HSE gives Be2Nb (space group P6/mmm, no. 191) (remark: without LO-TO splitting) a highest phonon wavenumber at q = 0 (without LO–TO splitting) of 716 cm⁻¹.

WC gives ScAlPAs (space group P3m1, no. 156) a ΔHf of -0.7 eV per atom.

HSE gives Si4S7O (space group P1, no. 1) (lattice parameters set to Ge4S7O values) a calculated min. direct gap of 4.041 eV.

HSE predicts that Pb2MgSnTe4 (space group R3m) (-2% biaxial strain in the (11-20) plane) has an atomic volume of 31 A^3/atom.

HSEsol predicts that MgCd3SeTe3 (space group P3m1) (+0.75% uniaxial strain along [11-20]) has an atomic volume of 32 A^3/atom.

PET-MAD-S 1.6 (machine-learned potential) gives YPdAuAg (space group I-4m2) (remark: without LO-TO splitting) a highest phonon wavenumber at q = 0 (without LO–TO splitting) of 171 cm⁻¹.

GGA-PBEsol gives Pd2AuSn2 (space group C2/m, no. 12) an atomic volume of 19 A^3/atom.

GGA-PBEsol predicts that HgZnSn2P4 (space group I-4, no. 82) has an atomic volume of 24 A^3/atom.